First-principles data

GGA-PBE predicts that a sheet of PtS2 has an electron affinity of 4.57 eV.